{"compound": "rock-salt MgO", "system": "B–Li defect pair (B_Mg–Li_Mg), charge +1, spin 1/2, about Cs symmetry, nucleus: Mg with 6 O at 2.04 to 2.14 Å, 2.14 Å from the atom with the most spin, mean of 2 alike", "method": "DD-PBE0 on HSE06 geometries", "remark": "HSE06, which gave the structure, may spread the hole too far", "²⁵Mg NQCC [MHz]": 3.98, "net spin within the atom's Voronoi cell [electrons]": -0.005}